Computed values

- GaAlIn2As2PSb [Pm]: r2SCAN+rVV10 (remark: doubtful: it includes the strain energy of another functional's geometry) mixing enthalpy with respect to Pm GaAl₃As₂PSb and Pm GaIn₃As₂PSb -5.57 meV atom⁻¹